DFT results

| Crystal | Space group | Case | Theory | Remark | Result |
|---|---|---|---|---|---|
| monoclinic Ag2Te2Se | No. 12 | (001) plane strained biaxially by -3% | r2SCAN meta-GGA | doubtful | ΔE vs. the undeformed cell 7.352 meV atom⁻¹ |
| Y6WO12 | R-3 | +2% uniaxial strain along [0001] | DFT (PBEsol) | - | ΔE vs. the undeformed cell 3.245 meV atom⁻¹; uniaxial stress (tension positive) 3.989 GPa |
| La2TaNbO8 | C2 | +1.6% biaxial strain in the (100) plane, other dimensions held | SevenNet-l3i5 (machine-learned potential) | - | ΔE vs. the undeformed cell 5.013 meV atom⁻¹; ⟨σ∥⟩ (tension positive) 3.320 GPa |
| C13H11Br2N2Sb | Cm | +1% biaxial strain in the (001) plane | r2SCAN meta-GGA | - | ΔE vs. the undeformed cell 0.115 meV atom⁻¹; ⟨σ∥⟩ (tension positive) 0.088 GPa |